Computed values

When an H atom (neighbours In at 1.98 Å (which has 5 O), In at 2.00 Å (3 O); nearest O at 2.58 and 2.60 Å) at an O vacancy holding one H (charge 0; as H on metal; the missing O was bonded to 4 In; nearest metals In at 1.9 Å, In at 2.0 Å, In at 2.5 Å, In at 2.9 Å and In at 4.1 Å) in amorphous In-Ga-Zn oxide (In:Ga:Zn = 10:1:1) is calculated with r²SCAN (remark: a learned potential made the glass; it may ionize in a larger cell; this form is never the stable one in HSE06), the s-projected atomic spin population (PAW sphere) is 0.077 electrons. We ran LAK on r²SCAN geometries on an O atom (neighbours Ga at 1.84 Å (which has 3 O), Ga at 1.88 Å (4 O), Zn at 2.05 Å (4 O); 2.51 Å from the defect) at an O vacancy (charge +1; the missing O was bonded to 1 Ga and 3 Zn; nearest metals Ga at 1.7 Å, Zn at 2.0 Å, Zn at 2.6 Å, Zn at 2.8 Å and Ga at 3.2 Å) in amorphous Ga-Zn oxide (Ga:Zn = 1:5) (remark: a learned potential made the glass; this form is never the stable one in HSE06) and found that its s-projected atomic spin population (PAW sphere) is 0.005 electrons and its p spin population ρ$_{p}$ inside the atom's PAW sphere is 0.087 electrons. We ran LAK on r²SCAN geometries on an In atom (neighbours O at 2.05, 2.06, 2.08, 2.12 and 2.57 Å; nearest metal In at 3.04 Å; 2.8 Å from the defect) at an O vacancy with one H 2.8 Å away (charge 0; as H on metal; the missing O was bonded to 1 In and 2 Ga; the metals nearest to the vacant site are Ga at 2.1 Å, In at 2.2 Å, Ga at 2.6 Å, In at 2.8 Å and Ga at 3.2 Å) in a-In-Ga-O (cation ratio In:Ga = 1:5) (remark: a learned potential made the glass; this form is never the stable one in HSE06) and found that its s-projected atomic spin population (PAW sphere) is 0.019 electrons, its p spin population ρ$_{p}$ inside the atom's PAW sphere is 0.013 electrons and its atomic d spin population ρ$_{d}$ within the PAW radius is 0.009 electrons. We ran r²SCAN on a Ga atom (neighbours O at 1.84, 1.84 and 1.87 Å; nearest metal Zn at 2.79 Å; 1.93 Å from the defect) with the most spin in its sphere at an O vacancy with one H 3.9 Å away (charge 0; as H on metal; the missing O was bonded to 2 Ga and 1 Zn; the metals nearest to the vacant site are Zn at 1.4 Å, Ga at 1.9 Å, Ga at 2.3 Å, Zn at 3.1 Å and Zn at 3.7 Å) in a-In–Ga–Zn–O with cation ratio In:Ga:Zn = 1:3:2 (remark: a learned potential made the glass; this form is never the stable one in HSE06) and found that its s-projected atomic spin population (PAW sphere) is 0.072 electrons, its p spin population ρ$_{p}$ inside the atom's PAW sphere is 0.107 electrons and its atomic d spin population ρ$_{d}$ within the PAW radius is 0.008 electrons. When a Ga atom (neighbours O at 1.86, 1.88, 1.91, 2.02 and 2.06 Å; nearest metal Ga at 2.90 Å; 4.49 Å from the defect) at an O vacancy with one H 2.9 Å away (charge 0; as H on metal; the missing O was bonded to 3 Ga; the metals nearest to the vacant site are Ga at 1.4 Å, Ga at 1.8 Å, Ga at 2.6 Å, Ga at 3.4 Å and Ga at 3.5 Å) in Ga$_{2}$O$_{3}$ (amorphous) is calculated with LAK on r²SCAN geometries (remark: a learned potential made the glass; this form is never the stable one in HSE06), the s-projected atomic spin population (PAW sphere) is 0.002 electrons, the p spin population ρ$_{p}$ inside the atom's PAW sphere is 0.003 electrons and the atomic d spin population ρ$_{d}$ within the PAW radius is 0.002 electrons. We ran r²SCAN on a Ga atom (neighbours O at 1.88, 1.90 and 1.90 Å; H at 2.13 Å; nearest metal Zn at 2.72 Å; 1.7 Å from the defect) with the most spin in its sphere at an O vacancy with one H 2.3 Å away (charge 0; as H on metal; the missing O was bonded to 1 Ga and 2 Zn; the metals nearest to the vacant site are Ga at 1.7 Å, Zn at 1.8 Å, Zn at 2.2 Å, Zn at 2.6 Å and Ga at 3.2 Å) in a-In–Ga–Zn–O with cation ratio In:Ga:Zn = 1:3:6 (remark: a learned potential made the glass; this form is never the stable one in HSE06) and found that its s-projected atomic spin population (PAW sphere) is 0.117 electrons, its p spin population ρ$_{p}$ inside the atom's PAW sphere is 0.104 electrons and its atomic d spin population ρ$_{d}$ within the PAW radius is 0.003 electrons. When an H atom (neighbours In at 1.88 Å (which has 4 O), In at 1.97 Å (4 O); nearest O at 2.73 and 2.85 Å) at an O vacancy holding one H (charge 0; as H on metal; the missing O was bonded to 3 In; nearest metals In at 2.3 Å, In at 2.3 Å, In at 3.0 Å, Zn at 3.2 Å and Ga at 3.2 Å) in amorphous InGaZnO4 of low density (4.75 g/cm³) is calculated with HSE06 on r²SCAN geometries (remark: a learned potential made the glass; this form is never the stable one in HSE06), the s-projected atomic spin population (PAW sphere) is 0.015 electrons. We ran r²SCAN on an H atom (neighbours Ga at 1.68 Å (which has 3 O), Zn at 1.75 Å (3 O); nearest O at 2.78 and 2.83 Å) at an O vacancy holding one H (charge 0; as H on metal; the missing O was bonded to 1 Ga and 2 Zn; nearest metals Ga at 1.9 Å, Zn at 2.0 Å, Zn at 2.3 Å, In at 2.8 Å and Zn at 3.5 Å) in a-In–Ga–Zn–O with cation ratio In:Ga:Zn = 1:1:4 (remark: a learned potential made the glass; it may ionize in a larger cell; this form is never the stable one in HSE06) and found that its s-projected atomic spin population (PAW sphere) is 0.013 electrons. When an In atom (neighbours O at 2.11, 2.14, 2.14, 2.19 and 2.35 Å; nearest metal In at 3.09 Å; 2.5 Å from the defect) at an O vacancy holding one H (charge 0; as H on metal; the missing O was bonded to 4 In; nearest metals In at 2.4 Å, In at 2.5 Å, In at 2.5 Å, In at 2.5 Å and In at 2.6 Å) in In$_{2}$O$_{3}$ (amorphous) is calculated with HSE06 on r²SCAN geometries (remark: a learned potential made the glass; it may ionize in a larger cell; this form is never the stable one in HSE06), the s-projected atomic spin population (PAW sphere) is 0.019 electrons, the p spin population ρ$_{p}$ inside the atom's PAW sphere is 0.020 electrons and the atomic d spin population ρ$_{d}$ within the PAW radius is 0.010 electrons. We ran LAK on r²SCAN geometries on an In atom (neighbours O at 2.07, 2.09, 2.11, 2.13 and 2.36 Å; nearest metal In at 3.26 Å; 1.96 Å from the defect) at an O vacancy with one H 3.2 Å away (charge 0; as H on metal; the missing O was bonded to 4 In; the metals nearest to the vacant site are In at 1.9 Å, In at 2.0 Å, In at 2.4 Å, In at 3.8 Å and In at 3.8 Å) in amorphous In-Ga oxide (In:Ga = 3:1) (remark: a learned potential made the glass; it may ionize in a larger cell; this form is never the stable one in HSE06) and found that its s-projected atomic spin population (PAW sphere) is 0.014 electrons, its p spin population ρ$_{p}$ inside the atom's PAW sphere is 0.012 electrons and its atomic d spin population ρ$_{d}$ within the PAW radius is 0.007 electrons. When a Zn atom (neighbours O at 1.93, 1.98, 2.05 and 2.12 Å; nearest metal Zn at 2.60 Å; 4.77 Å from the defect) at an O vacancy holding one H (charge 0; as H on metal; the missing O was bonded to 1 Ga and 2 Zn; nearest metals Ga at 1.7 Å, Zn at 2.0 Å, Zn at 2.1 Å, Ga at 2.9 Å and Zn at 3.3 Å) in a-Ga-Zn-O (cation ratio Ga:Zn = 1:1) is calculated with LAK on r²SCAN geometries (remark: a learned potential made the glass; it may ionize in a larger cell; this form is never the stable one in HSE06), the s-projected atomic spin population (PAW sphere) is 0.005 electrons, the p spin population ρ$_{p}$ inside the atom's PAW sphere is 0.002 electrons and the atomic d spin population ρ$_{d}$ within the PAW radius is 0.000 electrons. When a Zn atom (neighbours O at 1.94, 1.95, 1.98 and 2.35 Å; nearest metal Ga at 2.87 Å; 1.92 Å from the defect) at an O vacancy with one H 3.1 Å away (charge 0; as H on metal; the missing O was bonded to 1 In, 1 Ga and 2 Zn; the metals nearest to the vacant site are Zn at 1.9 Å, In at 2.2 Å, In at 2.4 Å, Ga at 2.7 Å and Ga at 3.4 Å) in a-In–Ga–Zn–O with cation ratio In:Ga:Zn = 4:2:3 is calculated with LAK on r²SCAN geometries (remark: a learned potential made the glass; it may ionize in a larger cell; this form is never the stable one in HSE06), the s-projected atomic spin population (PAW sphere) is 0.015 electrons, the p spin population ρ$_{p}$ inside the atom's PAW sphere is 0.012 electrons and the atomic d spin population ρ$_{d}$ within the PAW radius is 0.007 electrons. When an H atom (neighbours In at 1.81 Å (which has 4 O), In at 1.92 Å (5 O); nearest O at 2.75 and 2.85 Å) at an O vacancy holding one H (charge 0; as H on metal; the missing O was bonded to 3 In; nearest metals In at 2.1 Å, In at 2.2 Å, In at 2.8 Å, In at 3.5 Å and Zn at 3.6 Å) in amorphous In-Zn oxide (In:Zn = 1:5) is calculated with r²SCAN (remark: a learned potential made the glass; it may ionize in a larger cell; this form is never the stable one in HSE06), the s-projected atomic spin population (PAW sphere) is 0.011 electrons. We ran r²SCAN on an In atom (neighbours O at 2.00, 2.06, 2.08 and 2.09 Å; nearest metal Zn at 3.03 Å; 2.82 Å from the defect) at an O vacancy with one H 3.5 Å away (charge 0; as H on metal; the missing O was bonded to 3 In; the metals nearest to the vacant site are In at 2.0 Å, In at 2.3 Å, In at 2.5 Å, In at 2.8 Å and Zn at 3.4 Å) in amorphous In-Ga-Zn oxide (In:Ga:Zn = 5:1:6) (remark: a learned potential made the glass; it may ionize in a larger cell; this form is never the stable one in HSE06) and found that its s-projected atomic spin population (PAW sphere) is 0.002 electrons, its p spin population ρ$_{p}$ inside the atom's PAW sphere is 0.001 electrons and its atomic d spin population ρ$_{d}$ within the PAW radius is 0.002 electrons. When a Zn atom (neighbours O at 1.95, 1.96 and 1.98 Å; nearest metal Zn at 2.64 Å; 2.03 Å from the defect) at an O vacancy holding one H (charge 0; as H on metal; the missing O was bonded to 1 In and 3 Zn; nearest metals Zn at 2.0 Å, Zn at 2.3 Å, Zn at 2.3 Å, In at 2.4 Å and Zn at 2.7 Å) in a-In-Zn-O (cation ratio In:Zn = 1:2) is calculated with HSE06 on r²SCAN geometries (remark: a learned potential made the glass; it may ionize in a larger cell; this form is never the stable one in HSE06), the s-projected atomic spin population (PAW sphere) is 0.053 electrons, the p spin population ρ$_{p}$ inside the atom's PAW sphere is 0.053 electrons and the atomic d spin population ρ$_{d}$ within the PAW radius is 0.011 electrons. When an In atom (neighbours O at 2.02, 2.10 and 2.30 Å; H at 1.90 Å; nearest metal In at 3.06 Å; 1.77 Å from the defect) at an O vacancy holding one H (charge 0; as H on metal; the missing O was bonded to 3 In; nearest metals In at 1.8 Å, In at 2.3 Å, In at 2.3 Å, Zn at 3.1 Å and In at 3.5 Å) in amorphous In-Zn oxide (In:Zn = 2:1) is calculated with LAK on r²SCAN geometries (remark: a learned potential made the glass; it may ionize in a larger cell; this form is never the stable one in HSE06), the s-projected atomic spin population (PAW sphere) is 0.026 electrons, the p spin population ρ$_{p}$ inside the atom's PAW sphere is 0.049 electrons and the atomic d spin population ρ$_{d}$ within the PAW radius is 0.010 electrons. We ran HSE06 on r²SCAN geometries on an In atom (neighbours O at 2.06, 2.09, 2.11, 2.17 and 2.19 Å; nearest metal Ga at 3.17 Å; 4.07 Å from the defect) at an O vacancy with one H 4.0 Å away (charge 0; as H on metal; the missing O was bonded to 2 In and 2 Zn; the metals nearest to the vacant site are Ga at 1.8 Å, In at 2.0 Å, Zn at 2.1 Å, Zn at 2.8 Å and Zn at 3.3 Å) in a-In–Ga–Zn–O with cation ratio In:Ga:Zn = 1:1:2 (remark: a learned potential made the glass; this form is never the stable one in HSE06) and found that its s-projected atomic spin population (PAW sphere) is 0.002 electrons, its p spin population ρ$_{p}$ inside the atom's PAW sphere is 0.001 electrons and its atomic d spin population ρ$_{d}$ within the PAW radius is 0.000 electrons. We ran r²SCAN on an In atom (neighbours O at 2.14, 2.14, 2.20, 2.22 and 2.31 Å; nearest metal Zn at 3.06 Å; 2.12 Å from the defect) at an O vacancy with one H 4.3 Å away (charge 0; as H on metal; the missing O was bonded to 3 Ga; the metals nearest to the vacant site are Ga at 1.7 Å, Zn at 2.0 Å, In at 2.1 Å, Ga at 3.1 Å and Zn at 3.4 Å) in a-In–Ga–Zn–O with cation ratio In:Ga:Zn = 1:4:1 (remark: a learned potential made the glass; this form is never the stable one in HSE06) and found that its s-projected atomic spin population (PAW sphere) is 0.031 electrons, its p spin population ρ$_{p}$ inside the atom's PAW sphere is 0.030 electrons and its atomic d spin population ρ$_{d}$ within the PAW radius is 0.011 electrons. We ran HSE06 on r²SCAN geometries on an In atom (neighbours O at 2.07, 2.15, 2.23 and 2.27 Å; nearest metal Ga at 3.15 Å; 5.0 Å from the defect) at an O vacancy holding one H (charge 0; as H on metal; the missing O was bonded to 3 Ga; nearest metals Ga at 1.6 Å, Ga at 2.2 Å, Ga at 2.6 Å, Ga at 2.8 Å and Ga at 3.1 Å) in a-In-Ga-O (cation ratio In:Ga = 1:2) (remark: a learned potential made the glass; this form is never the stable one in HSE06) and found that its s-projected atomic spin population (PAW sphere) is 0.069 electrons, its p spin population ρ$_{p}$ inside the atom's PAW sphere is 0.042 electrons and its atomic d spin population ρ$_{d}$ within the PAW radius is 0.009 electrons. When a Zn atom (neighbours O at 1.94, 1.97, 2.01 and 2.05 Å; nearest metal In at 2.96 Å; 4.78 Å from the defect) at an O vacancy with two H 2.4 and 2.7 Å away (charge +1; as H2; the missing O was bonded to 1 In, 1 Ga and 1 Zn; the metals nearest to the vacant site are Ga at 2.0 Å, Zn at 2.0 Å, In at 2.9 Å, Ga at 3.1 Å and Ga at 3.2 Å) in a-In–Ga–Zn–O with cation ratio In:Ga:Zn = 1:2:1 is calculated with HSE06 on r²SCAN geometries (remark: a learned potential made the glass; this form is never the stable one in HSE06), the s-projected atomic spin population (PAW sphere) is 0.003 electrons, the p spin population ρ$_{p}$ inside the atom's PAW sphere is 0.002 electrons and the atomic d spin population ρ$_{d}$ within the PAW radius is 0.001 electrons. When an O atom (neighbours In at 2.02 Å (which has 4 O), In at 2.17 Å (6 O), In at 2.18 Å (6 O); 3.15 Å from the defect) at an O vacancy with one H 2.3 Å away (charge 0; as H on metal; the missing O was bonded to 3 In and 1 Zn; the metals nearest to the vacant site are In at 1.9 Å, In at 2.0 Å, In at 2.7 Å, Zn at 2.7 Å and In at 3.4 Å) in a-In–Ga–Zn–O with cation ratio In:Ga:Zn = 5:1:3 is calculated with r²SCAN (remark: a learned potential made the glass; the structure isn't a minimum in HSE06; this form is never the stable one in HSE06), the s-projected atomic spin population (PAW sphere) is 0.005 electrons and the p spin population ρ$_{p}$ inside the atom's PAW sphere is 0.063 electrons. We ran r²SCAN on a Zn atom (neighbours O at 1.94, 2.03 and 2.03 Å; H at 1.68 Å; nearest metal In at 2.94 Å; 1.68 Å from the defect) at an O vacancy holding one H (charge 0; as H on metal; the missing O was bonded to 2 In and 1 Zn; nearest metals Zn at 1.9 Å, In at 2.1 Å, In at 2.9 Å, In at 3.2 Å and In at 3.4 Å) in a-In-Zn-O (cation ratio In:Zn = 1:1) (remark: a learned potential made the glass; it may ionize in a larger cell; this form is never the stable one in HSE06) and found that its s-projected atomic spin population (PAW sphere) is 0.004 electrons, its p spin population ρ$_{p}$ inside the atom's PAW sphere is 0.006 electrons and its atomic d spin population ρ$_{d}$ within the PAW radius is 0.003 electrons. When an In atom (neighbours O at 2.06, 2.11, 2.19, 2.26, 2.29 and 2.49 Å; nearest metal Ga at 2.86 Å; 5.68 Å from the defect) at an O vacancy holding one H (charge 0; as H on metal; the missing O was bonded to 2 In and 1 Zn; nearest metals Zn at 1.8 Å, In at 2.2 Å, In at 2.3 Å, Zn at 2.9 Å and Ga at 3.5 Å) in a-In–Ga–Zn–O with cation ratio In:Ga:Zn = 2:1:2 is calculated with LAK on r²SCAN geometries (remark: a learned potential made the glass; it may ionize in a larger cell; this form is never the stable one in HSE06), the s-projected atomic spin population (PAW sphere) is 0.006 electrons, the p spin population ρ$_{p}$ inside the atom's PAW sphere is 0.005 electrons and the atomic d spin population ρ$_{d}$ within the PAW radius is 0.002 electrons. We ran r²SCAN on a Ga atom (neighbours O at 1.81, 1.82, 1.87 and 1.88 Å; nearest metal Ga at 3.10 Å; 4.89 Å from the defect) at an O vacancy holding one H (charge 0; as H on metal; the missing O was bonded to 2 Ga and 2 Zn; nearest metals Zn at 1.8 Å, Ga at 1.9 Å, Ga at 2.0 Å, Zn at 2.2 Å and Ga at 3.3 Å) in a-Ga-Zn-O (cation ratio Ga:Zn = 5:1) (remark: a learned potential made the glass; it may ionize in a larger cell; this form is never the stable one in HSE06) and found that its s-projected atomic spin population (PAW sphere) is 0.009 electrons, its p spin population ρ$_{p}$ inside the atom's PAW sphere is 0.006 electrons and its atomic d spin population ρ$_{d}$ within the PAW radius is 0.001 electrons. When an O atom (neighbours Ga at 1.86 Å (which has 4 O), Ga at 1.88 Å (4 O), Ga at 1.89 Å (3 O); 3.09 Å from the defect) at an O vacancy with one H 3.6 Å away (charge 0; as H on metal; the missing O was bonded to 3 In and 1 Ga; the metals nearest to the vacant site are Zn at 1.7 Å, Ga at 1.8 Å, In at 2.5 Å, Zn at 2.9 Å and Zn at 3.5 Å) in a-In–Ga–Zn–O with cation ratio In:Ga:Zn = 3:1:2 is calculated with LAK on r²SCAN geometries (remark: a learned potential made the glass; this form is never the stable one in HSE06), the s-projected atomic spin population (PAW sphere) is 0.007 electrons and the p spin population ρ$_{p}$ inside the atom's PAW sphere is 0.047 electrons. We ran LAK on r²SCAN geometries on a Ga atom (neighbours O at 1.85, 1.85 and 2.03 Å; nearest metal In at 3.17 Å; 3.23 Å from the defect) with the most spin in its sphere at an O vacancy holding one H (charge 0; as H on metal; the missing O was bonded to 2 In and 2 Zn; nearest metals Zn at 1.8 Å, In at 2.1 Å, Zn at 2.5 Å, In at 2.5 Å and Zn at 3.7 Å) in a-In–Ga–Zn–O with cation ratio In:Ga:Zn = 3:1:1 (remark: a learned potential made the glass; it may ionize in a larger cell; this form is never the stable one in HSE06) and found that its s-projected atomic spin population (PAW sphere) is 0.191 electrons, its p spin population ρ$_{p}$ inside the atom's PAW sphere is 0.125 electrons and its atomic d spin population ρ$_{d}$ within the PAW radius is -0.001 electrons. We ran r²SCAN on an H atom (neighbours Ga at 1.66 Å (which has 3 O), Ga at 1.79 Å (3 O); nearest O at 2.52 and 2.67 Å) at an O vacancy holding one H (charge 0; as H on metal; the missing O was bonded to 3 Ga; nearest metals Ga at 1.7 Å, Ga at 2.0 Å, Ga at 2.0 Å, Zn at 3.5 Å and Ga at 3.5 Å) in amorphous Ga-Zn oxide (Ga:Zn = 2:1) (remark: a learned potential made the glass; this form is never the stable one in HSE06) and found that its s-projected atomic spin population (PAW sphere) is 0.034 electrons. We ran r²SCAN on a Ga atom (neighbours O at 1.83, 1.84 and 1.90 Å; nearest metal Ga at 3.17 Å; 1.62 Å from the defect) with the most spin in its sphere at an O vacancy (charge +1; the missing O was bonded to 1 In and 2 Ga; nearest metals Ga at 1.6 Å, In at 2.1 Å, Ga at 2.8 Å, In at 3.4 Å and Ga at 3.5 Å) in amorphous In-Ga oxide (In:Ga = 1:1) (remark: a learned potential made the glass) and found that its s-projected atomic spin population (PAW sphere) is 0.073 electrons, its p spin population ρ$_{p}$ inside the atom's PAW sphere is 0.088 electrons and its atomic d spin population ρ$_{d}$ within the PAW radius is 0.012 electrons.